DFT results

Hg2Zn2S3Se (Cm), (010) surface, 4.0 Å film | HSE06 | ionization energy: 6.5 eV
tetragonal copper zinc iodide (Cu$_2$ZnI$_4$) (I$\bar{4}$2m), (101) slab, 10.6 Å film | r2SCAN+D3(BJ)-ATM | ionization energy: 5.4 eV
VN (I41md), (110) surface, 5.6 Å film | r2SCAN+rVV10 | ionization energy: 3.2 eV
barium silver silicide (Ba$_2$AgSi), slab model of the (11$\bar{2}$0) surface, about 9 Å thick (on the ordered crystal's own axes), with Cu for the outermost Ag | HSE06 (remark: doubtful: the cells may be in different spin or electronic states, so their differences needn't come from the stated change) | ionization energy: 2.5 eV